Simulation summary

[DD-PBE0 on HSE06 geometries] monoclinic HfO2, substitutional Cu on the Hf site, charge -2, spin 1/2, about C1 symmetry, nucleus: Cu with 4 O at 1.91 to 2.11 Å, part of the defect and with the most spin (remark: not checked against measurements): ⁶³Cu quadrupole coupling constant CQ = 72.0 MHz
[PBEsol on HSE06 geometries] anatase TiO2 [I41/amd], Cu on Ti's site, charge +2, spin 5/2, about Cs symmetry, nucleus: Cu with 6 O at 1.93 to 2.01 Å, part of the defect and with the most spin (remark: not checked against measurements; a lower, rearranged state exists): ⁶³Cu quadrupole coupling constant CQ = -1.92 MHz